Computed values

cubic TaIrSi in F-43m / BEEF-vdW / m_e*: 0.27 m₀
tetragonal copper nitroprusside (FeCuC5N6O), biaxially strained by -2.4% in the (001) plane / DSH / computed electronic band gap: 6.50 eV
monoclinic ordered WS1.5Se0.5 in Pm / r²SCAN+rVV10 / computed electronic band gap: 1.20 eV
hexagonal ScNb3Zr2 in P-62m / r²SCAN+SOC / D(E) averaged from about 0.2 eV below to about 0.2 eV above E_F: 1.169 states/eV per atom
CdHgS2 in P3m1, +2.4% biaxial strain in the (0001) plane / DFT (PBEsol) / lattice parameter a: 4.250 Å / c-axis length: 6.600 Å / ρ: 6.067 g/cm3 / mean NN distance: 2.557 Å / shortest S–X distance (X in the first shell): 2.552 Å / longest S–neighbour distance in the first coordination sphere: 2.573 Å
tetragonal Sc2HfGaC in P4/mmm / HSE06 hybrid DFT / E_f: -0.74 eV/atom
monoclinic Cs2SrPb2Se2S2 in C2/m / DFT (PBEsol) / isotropic aggregate V_S: 1.339 km/s / θ_D from elastic constants: 137.8 K
tetragonal La2OS2 in P4/nmm / HSEsol / computed minimum vertical band gap: 0.696 eV
rhombohedral Cd3HgS2Se2 in R3m / r²SCAN+rVV10+SOC / harmonic mean of the directional hole effective masses: 0.184 m₀
1T-VS2 in P-3m1, [11-20] axis strained by +2.4%, remaining dimensions unchanged / DFT-LDA / D(E) averaged from about 0.2 eV below to about 0.2 eV above E_F: 0.704 states/eV per atom / average Fermi velocity: 3.309 10⁵ m/s / largest atomic spin magnetic moment: 0.000 Bohr magnetons / spin polarisation of the electronic states near the Fermi level: 3.76 %
tetragonal HfSc2Ru3 in P4/mmm / HSE06 hybrid DFT (remark: doubtful: it includes the strain energy of another functional's geometry) / E_f: -0.84 eV/atom
MgBeGe2P4 in I-4, on the lattice of MgBeSn2P4 / DFT-LDA / computed electronic band gap: 0.78 eV